Calculations on the reaction Al(iBu)3 → Al(iBu)2* + iBu* (Al(iBu)3 = triisobutylaluminium) at a full inhibitor layer of aniline (bound by aniline → C6H6N* + ½ H2; 2.7 per nm²) on bare tungsten(110) (surface cell area 1.48 nm²) with r2SCAN+rVV10 (remark: an unconfirmed saddle) yield an Al–C distance between the reacting atoms in the transition state of 2.96 angstrom, an Al–W distance between the reacting atoms in the transition state of 2.90 angstrom and a C–W distance between the reacting atoms in the transition state of 2.37 angstrom.